crystal & symmetry & functional & remark & electron effective mass [mₑ] \\
\hline
Ag2CuPS4 & I-4, tetragonal & LDA & - & 0.20 \\
IrAlS & Pmn21 & TASK & - & 0.63 \\
Sr2TiPbO6 & C2/m, monoclinic & SOGGA & - & 0.39 \\
Cd4ZnS3Se2 & Imm2, orthorhombic & PBEsol & - & 0.09 \\
Sc4SnO8 & C2/m, monoclinic & PBEsol & - & 0.68 \\
NaLiSe & R-3m, rhombohedral & LDA & - & 0.24 \\
SnZr3SSe7 & P3m1, trigonal & TM & - & 0.47 \\
MgBeZn2S4 & R3m, rhombohedral & HSE06 & - & 0.24 \\
ordered In0.5Al0.5S & Ima2, orthorhombic & PBEsol & - & 0.31 \\
AgGeP & R3m & SOGGA & doubtful: the gap is so narrow that the bands may be inverted & 0.15 \\
CaAu2GeS4 & I222 & PBEsol+D3(BJ) & - & 0.31 \\
Ca3Sn2GeTe6 & P1, triclinic & AM05 & doubtful & 0.17 \\
Al4ZrSiO10 & Amm2 & r2SCAN+D3(BJ) & - & 2.18 \\
Li3AgIn2Cl6 & C2, monoclinic & WC & - & 0.57 \\
Cd4ZnS5 & R3m & optB88-vdW & - & 0.12 \\
Al4PAsSb2 & Amm2, orthorhombic & PBEsol & - & 0.17 \\
InTaF6 & R-3m, rhombohedral & PBEsol & doubtful: two programs disagree under PBEsol & 1.49 \\
ordered Ca0.5Sr2.5As2 & P-3m1, trigonal & r2SCAN & - & 0.52 \\
Cd2Mg2SeS3 & C2, monoclinic & TASK & - & 0.30 \\
CdZn4S4Te & R3m, rhombohedral & AM05 & - & 0.14 \\
MgPb4Se5 & R3m & r2SCAN & - & 0.87 \\
Ba2SrLa3N3O3 & Cm, monoclinic & r2SCAN & doubtful & 0.73 \\
ZrGeO4 & Cmmm, orthorhombic & PBEsol & - & 0.36 \\
Al5Sb3Se3 & Pmm2 & HLE16 & - & 0.24 \\
MgZn4Se3Te2 & R3m, rhombohedral & r2SCAN & - & 0.15 \\
ordered Hg0.75Mg0.25S & P-43m, cubic & rSCAN & - & 0.10 \\
SnHfO3 & R3m, rhombohedral & LDA & - & 0.39 \\
CsLiCdS2 & P3m1, trigonal & MS1 & - & 0.26 \\
BeMg3SeTe2S & Cm, monoclinic & PBEsol & - & 0.26 \\
Cd3MgSeTe3 & R3m, rhombohedral & r2SCAN & - & 0.12 \\
RbCdYBr6 & P312, trigonal & r2SCAN-L & - & 0.66 \\
LaHBr2 & R3m, rhombohedral & TASK & - & 4.81 \\